Computed values

reaction N2H4* → 2 NH2* on Ru(0001) precovered with 1.3 hfac per nm², 1.59 nm² cell, hfac: hexafluoroacetylacetonate; optB88-vdW//rev-vdW-DF2 (remark: the same calculation in rev-vdW-DF2 missed its lab check on clean surfaces' barriers; any barrier to entering the layer is left out); transition-state energy relative to the gas-phase reactant: -1.93 eV
dissociation of MoBr<sub>4</sub>* into MoBr<sub>3</sub>* and Br* on the Si-terminated (112) surface of tetragonal MoSi<sub>2</sub> precovered with 6.5 Br atoms/nm², A = 1.24 nm²; rev-vdW-DF2 (remark: this method missed its lab check on clean surfaces' barriers; the layer has a lower arrangement that the search missed; the saddle has no imaginary mode on a rigid slab; the surface itself rearranges; the layer rearranges into a higher form than its reference, and a lower one may exist; getting through the layer probably has a higher barrier); transition-state energy relative to the gas-phase reactant: 0.97 eV
elementary step CH<sub>3</sub>CH<sub>2</sub>I* → CH<sub>3</sub>CHI* + H* on O-covered Mo(110) with 10.7 preadsorbed O atoms per nm², A = 1.12 nm²; r2SCAN+rVV10//rev-vdW-DF2 (remark: the same calculation in rev-vdW-DF2 missed its lab check on clean surfaces' barriers; the layer has a lower arrangement that the search missed; the layer rearranges into a higher form than its reference, and a lower one may exist; any barrier to entering the layer is left out; further bonds break past the saddle); transition-state energy relative to the gas-phase reactant: -0.14 eV
Rh(acac)3(ads) → Rh(CH<sub>3</sub>C(O)CHC(CH<sub>2</sub>)O)(acac)2(ads) + H(ads) on CH<sub>3</sub>-precovered Rh(211) (0.6 CH<sub>3</sub>/nm²), 1.78 nm² cell, acac: acetylacetonate; r2SCAN+rVV10//rev-vdW-DF2 (remark: the same calculation in rev-vdW-DF2 missed its lab check on clean surfaces' barriers; any barrier to entering the layer is left out; the slab's lower magnetic state isn't used); transition-state energy relative to the gas-phase reactant: -3.24 eV
the reaction Ir(MeCp)(cod)* → Ir(MeCp)* + cod* on Ir(111) precovered with 7.4 O per nm², 1.61 nm² cell, cod: 1,5-cyclooctadiene; r2SCAN+rVV10//rev-vdW-DF2 (remark: the same calculation in rev-vdW-DF2 missed its lab check on clean surfaces' barriers; DFT didn't follow the whole path); transition-state energy relative to the gas-phase reactant: 0.39 eV